{"formula": "Ag₂ZnSiSSe₃", "sg": "No. 8", "case": "-1.6% biaxial strain in the (100) plane", "xc": "DFT (PBEsol)", "strain energy [meV per atom]": 3.631, "average in-plane stress (tensile positive) [GPa]": -1.566}